rutile-type NiF₂ | WC | lowest Γ-point phonon frequency excluding acoustic modes (imaginary reported as negative) -28.02 cm^-1
Al₃NP₂ (space group #156) | r²SCAN | direction-averaged hole mass m_h (harmonic mean) 0.398 m_e | VRH shear modulus G 55.16 GPa | Hill-averaged Young's modulus 141.4 GPa | elastic constant C11 176.7 GPa | elastic constant C12 69.60 GPa
C18H10Cl2O2S2 (space group P21/c) | rVV10 | formation energy per atom -0.20 eV/atom
RhCo₅ (space group #189) | MACE-MPA-0 (machine-learned potential) | elastic constant C44 74.51 GPa | Poisson's ratio (Hill) 0.304 | polycrystalline longitudinal sound velocity 5.830 km/s | polycrystalline transverse sound velocity 3.095 km/s | Debye temperature Θ_D from the average sound velocity 455.4 K
Ta₂TiSi₃C₆ (space group #156) | optB88-vdW (remark: doubtful: it includes the strain energy of another functional's geometry) | formation energy per atom -0.10 eV/atom
NbS2 (space group R-3m), -1.2% biaxial strain in the (0001) plane | LDA | near-Fermi-level density of states (DOS, window half-width ≈ 0.2 eV) 0.519 states/eV per atom | mean carrier speed at the Fermi energy 4.922 10⁵ m/s | elastic strain energy 3.230 meV/atom | average in-plane stress (tensile positive) -2.473 GPa
Ni₄AuAl₃ (space group #123) | PET-OMat-S (machine-learned potential) | VRH shear modulus G 58.29 GPa | Hill-averaged Young's modulus 156.2 GPa | elastic constant C11 244.3 GPa | elastic constant C12 95.47 GPa | elastic constant C13 148.9 GPa | elastic constant C33 187.5 GPa
Na₂BaSrB₂O₆ (space group #8), +2% biaxial strain in the (100) plane | HSE | theoretical band gap E_g 5.28 eV
GeSb₂Se₂Te₂ (space group #166) | LDA | volume per atom 25.8 Å^3/atom
LaCoAl₆ (space group #123) | r²SCAN | lattice parameter a 4.205 Å | c 8.377 Å | crystallographic density D_x 4.033 g/cm³ | nearest-neighbor distance averaged over all atoms 2.574 Å
InAlPSb (space group P-4m2) | r²SCAN | polycrystalline transverse sound velocity 2.701 km/s | Debye temperature Θ_D from the average sound velocity 297.4 K
Nb₃Ag (space group #129) | GGA-PBEsol | volume per atom 17.4 Å^3/atom